Calculations on Nb₃Rh₇ (No. 65) with DFT (r2SCAN) yield a magnetic moment of 0.00 μ_B/atom.
With DFT-PBEsol, we obtain for V₃CAs (No. 63) a magnetic moment of 0.00 μ_B/atom.
Calculations on AgIn2AsTe2 (Cc) with r2SCAN+rVV10 yield a magnetic moment of 0.00 μ_B/atom.
With r2SCAN+U, we obtain for BaAg₂O₄ (No. 88) a magnetic moment of 0.00 μ_B/atom.
Calculations on MnNi₃Ge₂ (No. 194) with DFT (r2SCAN) yield a magnetic moment of 0.00 μ_B/atom.
With r2SCAN+rVV10, we obtain for MgSnSb₂ (No. 141) a magnetic moment of 0.00 μ_B/atom.
With hybrid DFT (HSE06), we obtain for ZnAu₂SnSe₄ (No. 82) a magnetic moment of 0.00 μ_B/atom.
With hybrid DFT (HSE06), we obtain for SbO(AsO₄) (No. 19) a magnetic moment of 0.00 μ_B/atom.
With DFT (r2SCAN), we obtain for Ca₂ZrTiSi₂O₁₀ (No. 2) a magnetic moment of 0.00 μ_B/atom.
Calculations on LaBiTe (No. 62) with r2SCAN+rVV10 yield a magnetic moment of 0.00 μ_B/atom.
Calculations on GdRh₄B₄ (No. 137) with DFT (r2SCAN) (remark: the magnetic order is undecided) yield a magnetic moment of 0.80 μ_B/atom.
With DFT (r2SCAN), we obtain for CdBeSe₂ (No. 122) a magnetic moment of 0.00 μ_B/atom.
With optB86b-vdW, we obtain for Sn₃S₂Cl₂ (No. 12) a magnetic moment of 0.00 μ_B/atom.
With DFT (r2SCAN), we obtain for Sc2MgZn3 (P-3m1) a magnetic moment of 0.00 μ_B/atom.
With r2SCAN+rVV10, we obtain for La₄SnTe₃ (No. 139) a magnetic moment of 0.00 μ_B/atom.
With DFT (r2SCAN), we obtain for Sc₂OsRh (No. 225) a magnetic moment of 0.00 μ_B/atom.
With DFT (r2SCAN), we obtain for ordered Sc₂Se₀.₅S₂.₅ (No. 8) a magnetic moment of 0.00 μ_B/atom.
With DFT (r2SCAN), we obtain for Pd₈In₂Po (No. 123) a magnetic moment of 0.00 μ_B/atom.
Calculations on SrMg₂O₃ (No. 164) with DFT (r2SCAN) yield a magnetic moment of 0.00 μ_B/atom.
With r2SCAN+rVV10, we obtain for Rb₃CuTe₂ (No. 167) a magnetic moment of 0.00 μ_B/atom.
With r2SCAN+D4, we obtain for SiTeS (No. 14) a magnetic moment of 0.00 μ_B/atom.
With r2SCAN+rVV10, we obtain for In₃AsS₂ (No. 71) a magnetic moment of 0.00 μ_B/atom.
With DFT (r2SCAN), we obtain for antiperovskite Nd₃TlC (remark: 4f moments left out) a magnetic moment of 0.00 μ_B/atom.
With DFT-PBEsol, we obtain for La3ZrO (Pm-3m) a magnetic moment of 0.00 μ_B/atom.
Calculations on Nd(C4H10O4)Cl3·6H2O (P-1) with r2SCAN+D4 (remark: 4f moments left out) yield a magnetic moment of 0.00 μ_B/atom.
Calculations on La₃Sc₅O₁₂ (No. 230) with DFT (r2SCAN) yield a magnetic moment of 0.00 μ_B/atom.
Calculations on Bi₂O₂(TeO₃) (No. 39) with PBE0 yield a magnetic moment of 0.00 μ_B/atom.
Calculations on Fe4Zn (Fmmm) with DFT (r2SCAN) (remark: the magnetic order is undecided) yield a magnetic moment of 2.11 μ_B/atom.
Calculations on ordered CdSe₀.₂S₀.₈ (No. 82) with r2SCAN+rVV10 yield a magnetic moment of 0.00 μ_B/atom.
Calculations on CuSc₅Se₄ (No. 87) with DFT (r2SCAN) yield a magnetic moment of 0.00 μ_B/atom.
Calculations on NiV11O18 (P1) with DFT (r2SCAN) (remark: the magnetic order is undecided) yield a magnetic moment of 0.63 μ_B/atom.
Calculations on HgCd₂S₃ (No. 44) with DFT (r2SCAN) yield a magnetic moment of 0.00 μ_B/atom.